Computed values

* N3Nb4 [I4/mmm], Zr diffusion via vacancies, on the Nb sublattice, in a pair with one Nb vacancy: r²SCAN (remark: not checked against measurements) impurity–vacancy binding energy (positive if attractive) 0.05 eV
* Ta2AlC [P63/mmc], Au migration by the vacancy mechanism, on Al's site, paired with a vacancy of Al: PBEsol on r2SCAN geometries (remark: not checked against measurements) impurity–vacancy binding energy (positive if attractive) -0.09 eV
* ditantalum carbide [P-3m1], Sb diffusion via vacancies, on the Ta sublattice, in a pair with one Ta vacancy: PBEsol on r2SCAN geometries (remark: not checked against measurements) impurity–vacancy binding energy (positive if attractive) 1.88 eV
* titanium silicocarbide [P63/mmc], Ca diffusion via vacancies, on the Si sublattice, in a pair with one Si vacancy: optB86b-vdW on r2SCAN geometries (remark: not checked against measurements) impurity–vacancy binding energy (positive if attractive) -0.08 eV
* niobium trialuminide [I4/mmm], Pd diffusion via vacancies, on the Al sublattice, in a pair with one Al vacancy: PBEsol on r2SCAN geometries (remark: not checked against measurements) impurity–vacancy binding energy (positive if attractive) -0.23 eV
* tantalum diboride [P6/mmm], Sb diffusion via vacancies, on the Ta sublattice, in a pair with one Ta vacancy: PBEsol on r2SCAN geometries (remark: not checked against measurements) impurity–vacancy binding energy (positive if attractive) 0.40 eV
* Al3Ru2 [I4/mmm], La diffusion via vacancies, on the Al sublattice, in a pair with one Al vacancy: optB86b-vdW on r2SCAN geometries (remark: not checked against measurements) impurity–vacancy binding energy (positive if attractive) 1.43 eV
* dititanium nitride [P42/mnm], Cr diffusion via vacancies, on the Ti sublattice, in a pair with one Ti vacancy: optB86b-vdW on r2SCAN geometries (remark: not checked against measurements) impurity–vacancy binding energy (positive if attractive) 0.25 eV